Simulation summary

[DFT (r2SCAN)] Cu2EuSi2 (space group I4/mmm, tetragonal): net magnetic moment μ = 0.00 μ_B/atom
[DFT (r2SCAN)] Al3Pt2Ba (space group Cmcm, orthorhombic): unscreened intraband plasma energy = 3.12 eV, minimum unscreened plasma energy over polarizations = 2.56 eV, energy of the lowest plasmon mode = 11.71 eV, −Re(ε)/Im(ε) at a wavelength of 633 nm = 0.15, αs (opaque sample) = 45 %, daylight transmission at 10 nm thickness = 33 %
[DFT (r2SCAN)] Zn6Mg2Ba (space group Immm, orthorhombic): magnitude of the Mg quadrupole coupling constant = 3.28 MHz, highest-frequency Mg NQR line = 0.881 MHz
[hybrid DFT (HSE06)] ZnPb2O2I2 (space group C2/m, monoclinic): computed E_gap = 3.13 eV
[r²SCAN+rVV10] AuGdRaSe3 (space group Cmcm, orthorhombic), 155Gd nuclear gamma resonance (NGR) spectrum: Gd isomer shift relative to the SmPd3 source = 0.59 mm/s, eQV_zz(Gd) = 2.45 mm/s, Vzz at the Gd nucleus = 5.57 ×10²¹ V/m², asymmetry parameter of the electric field gradient at Gd = 0.56
[DFT (r2SCAN)] InCdLiF6 (space group P42nm, tetragonal): average partial charge on lithium by Bader partitioning = 0.93 e, average partial charge on cadmium by Bader partitioning = 1.52 e, average partial charge on indium by Bader partitioning = 2.20 e, average partial charge on fluorine by Bader partitioning = -0.77 e
[r²SCAN shifted to the HSE06 gap] Pr2Fe2O3Se2 (space group I4/mmm) (remark: 4f levels left out): direct optical absorption onset E_onset at 1 μm⁻¹ = 3.23 eV, computed absorption onset energy minus bandgap = 0.32 eV, direct optical absorption onset E_onset at 10 μm⁻¹ = 3.28 eV, direct absorption coefficient at 589 nm = 0.00 per μm, ideal solar cell efficiency for a 0.5 μm thick absorber with direct absorption only = 2.4 %
[r²SCAN+rVV10] C14H38N8NiO12 (space group P-1, triclinic): average QTAIM atomic volume of N = 13.7 Å^3, average QTAIM atomic volume of H = 4.1 Å^3, average QTAIM atomic volume of Ni = 9.0 Å^3, average QTAIM atomic volume of C = 7.7 Å^3, average QTAIM atomic volume of O = 16.5 Å^3